Calculations on the band of the Ge-H stretch of GeH bonded to three Si (one mode per cell) at the reacting site before the step H* + H* → H2(g) (at the two atoms of one dimer (Si-H and Ge-H)) on slab of Si(001) with an otherwise unterminated 2×1 surface (simulation cell of 2.4 nm²) with DFT (PBEsol) yield an ω_harm of 2009 cm^-1. With r2SCAN ΔSCF on r2SCAN+rVV10 geometries, we obtain for a surface Mo atom (bonded to O and 10 Mo, and to Br of the adsorbate; 1.0 Å below the adsorbate-free surface's top heavy atom; one of 3 alike) beside intact adsorbed HfBr4 on O-covered Mo(110) (0.50 ML, threefold sites, 2×1) (adsorbed at an areal density of 0.89/nm²) (remark: its lab check passed, but had no case like this; partly dissociated, with a bond stretched by over 18%) a Mo 3d5/2 core-level binding energy relative to EF (calibrated against one experimental peak) of 228.06 eV, a molybdenum 3d5/2 core-electron binding energy shift (ΔCEBE) from the same level in the substrate of 0.16 eV, a Mo 3d5/2 XPS shift due to initial-state effects, measured from the substrate's own peak of 0.32 eV and a relaxation contribution to the Mo 3d5/2 chemical shift with respect to the substrate peak of -0.16 eV. With HSE06 (partly with r2SCAN force constants) + T-matrix and Boltzmann transport, we obtain for a F interstitial defect in β-silicon carbide (charge state -1, free-carrier scattering neglected, defect concentration 1 × 10²⁰ cm⁻³, T = 300 K, RTA) (remark: the same calculation in r2SCAN missed its lab check on dopants that give free carriers; the defect's scattering is probably a little low; may not be converged in the phonon mesh) a frequency below which phonons contribute 50% of κL of 3.8 THz and a phonon mean free path (MFP) at which cumulative κ reaches 50% of the total of 870 nm. With r2SCAN with semicore states, we obtain for an In atom (bonded to 5 O at 2.07 to 2.24 Å) in amorphous InGaZnO4 of low density (4.75 g/cm³) (defect-free, quenched sample 7) (remark: such values missed their lab check, which had only other elements; a learned potential made the glass) a quadrupole coupling constant C_Q of ¹¹⁵In of -115 MHz.